formula, system, method, remark, result
a shorted capacitor of wurtzite GaN (0001) between N-ended ZrN(111) electrodes, "8 cation planes thick, rock-salt ZrN strained to fit the film, abrupt single-domain model, planes counted from the interface that the polarization points away from", r2SCAN+rVV10, not checked against measurements, out-of-plane polar offset Δz(cation–anion) at cation plane 7 0.65 Å; out-of-plane polar offset Δz(cation–anion) at cation plane 8 0.65 Å
wurtzite-type Al0.75Sc0.25N(0001) capacitor with N-terminated ZrN(111) electrodes at zero bias, "8 cation planes thick, ordered alloy with zigzag chains of the rarer cation, rock-salt ZrN strained to fit the film, single domain, planes counted from the interface that the polarization points away from", r2SCAN+rVV10, not checked against measurements; an electrode reconstructed; an interface reacted, out-of-plane polar offset Δz(cation–anion) at cation plane 7 0.52 Å; out-of-plane polar offset Δz(cation–anion) at cation plane 8 0.53 Å
shorted capacitor of wurtzite Al0.67Sc0.33N (0001) on Ti-ended TiN(111) and under Al(111), "8 cation planes thick, ordered alloy with zigzag chains of the rarer cation, rock-salt TiN and fcc Al strained to fit the film, abrupt single-domain model, polarized toward the top interface, planes counted from the interface that the polarization points away from", r2SCAN+rVV10, not checked against measurements; the bottom electrode is strained by up to 5.6%, out-of-plane polar offset Δz(cation–anion) at cation plane 7 0.51 Å; out-of-plane polar offset Δz(cation–anion) at cation plane 8 0.56 Å
short-circuited SrRuO3/BaTiO3/SrRuO3 (001) capacitor with a tetragonal P4mm film and SrO-terminated electrodes, "13 cation planes thick, ending in TiO2, cubic perovskite SrRuO3 strained to fit the film, abrupt single-domain model, planes counted from the interface that the polarization points away from", r2SCAN+rVV10, not checked against measurements, out-of-plane polar offset Δz(cation–anion) at cation plane 7 0.07 Å; out-of-plane polar offset Δz(cation–anion) at cation plane 8 0.05 Å; out-of-plane polar offset Δz(cation–anion) at cation plane 9 0.07 Å; out-of-plane polar offset Δz(cation–anion) at cation plane 10 0.05 Å; out-of-plane polar offset Δz(cation–anion) at cation plane 11 0.06 Å; out-of-plane polar offset Δz(cation–anion) at cation plane 12 0.06 Å
metal-ferroelectric-metal stack of (001)-oriented P4mm BaTiO3 and Pt(001) electrodes at zero bias, "16 cation planes thick, ending in TiO2 below and BaO above, fcc Pt strained to fit the film, abrupt single-domain model, polarized toward the top interface, reached by spontaneous reversal from the opposite polarity, planes counted from the interface that the polarization points away from", r2SCAN+rVV10, not checked against measurements, out-of-plane polar offset Δz(cation–anion) at cation plane 7 0.16 Å; out-of-plane polar offset Δz(cation–anion) at cation plane 8 0.15 Å; out-of-plane polar offset Δz(cation–anion) at cation plane 9 0.16 Å; out-of-plane polar offset Δz(cation–anion) at cation plane 10 0.15 Å; out-of-plane polar offset Δz(cation–anion) at cation plane 11 0.16 Å; out-of-plane polar offset Δz(cation–anion) at cation plane 12 0.15 Å
wurtzite-type AlN(0001) capacitor with Ta-terminated TaC(111) electrodes at zero bias, "t_FE = 8 cation layers, B1-TaC strained to the FE lattice, abrupt monodomain model, layer 1 at the interface P points away from", r2SCAN+rVV10, not checked against measurements, out-of-plane polar offset Δz(cation–anion) at cation plane 7 0.57 Å; out-of-plane polar offset Δz(cation–anion) at cation plane 8 0.61 Å
a shorted capacitor of tetragonal (P4mm) PbTiO3 (001) between Pt(001) electrodes, "17 cation planes thick, ending in PbO, fcc Pt strained to fit the film, abrupt single-domain model, with La in place of all the outermost cations at its top interface, polarized away from the top interface, planes counted from the interface that the polarization points away from", r2SCAN+rVV10, not checked against measurements, out-of-plane polar offset Δz(cation–anion) at cation plane 7 0.41 Å; out-of-plane polar offset Δz(cation–anion) at cation plane 8 0.31 Å; out-of-plane polar offset Δz(cation–anion) at cation plane 9 0.41 Å; out-of-plane polar offset Δz(cation–anion) at cation plane 10 0.31 Å; out-of-plane polar offset Δz(cation–anion) at cation plane 11 0.41 Å; out-of-plane polar offset Δz(cation–anion) at cation plane 12 0.31 Å
short-circuited LaNiO3/KNbO3/LaNiO3 (001) capacitor with a tetragonal P4mm film and LaO-terminated electrodes, "17 cation planes thick, ending in NbO2, cubic perovskite LaNiO3 strained to fit the film, abrupt single-domain model, planes counted from the interface that the polarization points away from", r2SCAN+rVV10, not checked against measurements, out-of-plane polar offset Δz(cation–anion) at cation plane 7 0.11 Å; out-of-plane polar offset Δz(cation–anion) at cation plane 8 0.06 Å; out-of-plane polar offset Δz(cation–anion) at cation plane 9 0.08 Å; out-of-plane polar offset Δz(cation–anion) at cation plane 10 0.04 Å; out-of-plane polar offset Δz(cation–anion) at cation plane 11 0.02 Å; out-of-plane polar offset Δz(cation–anion) at cation plane 12 0.00 Å
short-circuited capacitor of tetragonal P4mm KNbO3(001) with Co-terminated CoAl(001) electrodes, "t_FE = 17 cation layers, KO-terminated, CoAl (CsCl type) strained to the FE lattice, sharp interfaces, single domain, layer index starting at the interface at the tail of P", r2SCAN+rVV10, not checked against measurements, out-of-plane polar offset Δz(cation–anion) at cation plane 7 0.06 Å; out-of-plane polar offset Δz(cation–anion) at cation plane 8 0.11 Å; out-of-plane polar offset Δz(cation–anion) at cation plane 9 0.06 Å; out-of-plane polar offset Δz(cation–anion) at cation plane 10 0.11 Å; out-of-plane polar offset Δz(cation–anion) at cation plane 11 0.06 Å; out-of-plane polar offset Δz(cation–anion) at cation plane 12 0.11 Å
FE Hf0.5Zr0.5O2(111) (Pca2_1) between (111)-oriented rhodium plates with no voltage across them, "film thickness 8 cation planes, ordered cation arrangement, misfit strain taken up by fcc Rh, sharp interfaces, no domain walls, P measured from cubic fluorite and directed away from the interface at plane 1", r2SCAN+rVV10, not checked against measurements, out-of-plane polar offset Δz(cation–anion) at cation plane 7 0.17 Å; out-of-plane polar offset Δz(cation–anion) at cation plane 8 0.23 Å
short-circuited capacitor of tetragonal P4mm PbTiO3(001) with Ni-terminated NiAl(001) electrodes, "t_FE = 17 cation layers, TiO2-terminated, NiAl (CsCl type) strained to the FE lattice, sharp interfaces, single domain, layer index starting at the interface at the tail of P", r2SCAN+rVV10, not checked against measurements, out-of-plane polar offset Δz(cation–anion) at cation plane 7 0.26 Å; out-of-plane polar offset Δz(cation–anion) at cation plane 8 0.34 Å; out-of-plane polar offset Δz(cation–anion) at cation plane 9 0.26 Å; out-of-plane polar offset Δz(cation–anion) at cation plane 10 0.34 Å; out-of-plane polar offset Δz(cation–anion) at cation plane 11 0.26 Å; out-of-plane polar offset Δz(cation–anion) at cation plane 12 0.33 Å
"MFM capacitor at V = 0 (film: Pca21 Hf0.5Zr0.5O2 (001), both electrodes: Mo (110))", "8 cation planes thick, ordered alloy, bcc Mo strained to fit the film, abrupt single-domain model, polarization counted from cubic fluorite, with 1/2 O added and 1/2 H added for each outermost cation at its top interface, polarized away from the top interface, planes counted from the interface that the polarization points away from", r2SCAN+rVV10, not checked against measurements, out-of-plane polar offset Δz(cation–anion) at cation plane 7 0.28 Å
wurtzite AlN(0001) capacitor with short-circuited Rh(110) electrodes, "MFM stack with abrupt interfaces, single-domain FE of 8 cation layers, FCC rhodium strained to the FE lattice, first layer at the contact with P directed away from the metal", r2SCAN+rVV10, not checked against measurements, out-of-plane polar offset Δz(cation–anion) at cation plane 7 0.57 Å; out-of-plane polar offset Δz(cation–anion) at cation plane 8 0.61 Å
"shorted capacitor of (0001)-oriented wurtzite-type Al0.67Sc0.33N with (001)-oriented, SrO-terminated SrNbO3 electrodes", "8 cation planes thick, ordered alloy with zigzag chains of the rarer cation, cubic perovskite SrNbO3 strained to fit the film, abrupt single-domain model, planes counted from the interface that the polarization points away from", r2SCAN+rVV10, not checked against measurements; an electrode reconstructed, out-of-plane polar offset Δz(cation–anion) at cation plane 7 0.36 Å; out-of-plane polar offset Δz(cation–anion) at cation plane 8 0.25 Å
a shorted capacitor of tetragonal (P4mm) PbTiO3 (001) between V(001) electrodes, "16 cation planes thick, ending in TiO2 below and PbO above, bcc V strained to fit the film, abrupt single-domain model, polarized away from the top interface, planes counted from the interface that the polarization points away from", r2SCAN+rVV10, not checked against measurements; the electrode is strained by up to 7.9%, out-of-plane polar offset Δz(cation–anion) at cation plane 7 0.45 Å; out-of-plane polar offset Δz(cation–anion) at cation plane 8 0.32 Å; out-of-plane polar offset Δz(cation–anion) at cation plane 9 0.43 Å; out-of-plane polar offset Δz(cation–anion) at cation plane 10 0.31 Å; out-of-plane polar offset Δz(cation–anion) at cation plane 11 0.41 Å; out-of-plane polar offset Δz(cation–anion) at cation plane 12 0.29 Å
wurtzite-type GaN(0001) capacitor with Ti-terminated TiC(111) electrodes at zero bias, "t_FE = 8 cation layers, B1-TiC strained to the FE lattice, abrupt monodomain model, layer 1 at the interface P points away from", r2SCAN+rVV10, not checked against measurements, out-of-plane polar offset Δz(cation–anion) at cation plane 7 0.68 Å; out-of-plane polar offset Δz(cation–anion) at cation plane 8 -0.99 Å